DFT results

Task: estimate the HSE06 result for an aluminum atom occupying a tin lattice site in rutile SnO$_2$ (charge +1, spin 1, about C1 symmetry, nucleus: Sn with 6 O at 2.06 to 2.08 Å, 4.67 Å from the atom with the most spin) (remark: the isotropic part lacks core polarization).
Answer: smallest-magnitude principal value of the ¹¹⁹Sn hyperfine tensor 10.4 MHz, ¹¹⁹Sn hyperfine A-tensor eigenvalue with the second-largest absolute value 12.3 MHz and principal ¹¹⁹Sn hyperfine coupling constant of largest magnitude 12.3 MHz

Task: estimate the HSE06 result for a tin atom occupying a zinc lattice site complexed with a zinc-site vacancy in ZnO (charge +2, spin 1, about Cs symmetry, nucleus: Sn with 5 O at 1.93 to 2.33 Å, part of the defect, 4.42 Å from the atom with the most spin) (remark: the isotropic part lacks core polarization).
Answer: smallest-magnitude principal value of the ¹¹⁹Sn hyperfine tensor 5.68 MHz, ¹¹⁹Sn hyperfine A-tensor eigenvalue with the second-largest absolute value 6.21 MHz and principal ¹¹⁹Sn hyperfine coupling constant of largest magnitude 6.46 MHz

Task: estimate the HSE06 result for F on O's site next to Sn on Si's site in α-quartz SiO2 (P3221) (charge 0, spin 1/2, about C1 symmetry, nucleus: Sn with 3 O at 1.93 to 1.97 Å, part of the defect and with the most spin) (remark: the isotropic part lacks core polarization).
Answer: smallest-magnitude principal value of the ¹¹⁹Sn hyperfine tensor -15189 MHz, ¹¹⁹Sn hyperfine A-tensor eigenvalue with the second-largest absolute value -15197 MHz and principal ¹¹⁹Sn hyperfine coupling constant of largest magnitude -16092 MHz